Calculated properties

CuS2 (Pnnm), r2SCAN structure, axes c < a < b
functional: HSE
areal ballistic conductance for transport normal to the (001) plane: 0.584 ×10¹⁵ S/m²
areal ballistic conductance for transport normal to the (100) plane: 0.710 ×10¹⁵ S/m²
areal ballistic conductance for transport normal to the (010) plane: 0.491 ×10¹⁵ S/m²
areal ballistic conductance for transport normal to the (110) plane: 0.663 ×10¹⁵ S/m²
areal ballistic conductance for transport normal to the (101) plane: 0.615 ×10¹⁵ S/m²
areal ballistic conductance for transport normal to the (011) plane: 0.586 ×10¹⁵ S/m²